Simulation summary

Ca2 Ir1 O6 Pt1 (C2/m, monoclinic)
functional: r²SCAN
average Bader volume per Ca atom: 10.7 Å3
average Bader volume per Pt atom: 12.8 Å3
average Bader volume per Ir atom: 12.3 Å3
average Bader volume per O atom: 11.2 Å3